Calculated properties

- MnYCsBr$_6$ (space group P312, #149), (11$\bar{2}$0) slab, 3.5 Å film: GGA-PBEsol magnetic moment 0.56 μB/atom
- FeCoNi3 (space group I4mm), (110) surface, 3.5 Å film: HISS (remark: doubtful: the cells may be in different spin or electronic states, so their differences needn't come from the stated change) magnetic moment 1.60 μB/atom
- Fe3CoNi3 (space group R3m), (11-20) surface, 4.9 Å film: r²SCAN work function 4.23 eV
- Ag$_3$Pd$_2$Pt (space group P$\bar{3}$m1, #164): HSE formation energy -0.06 eV/atom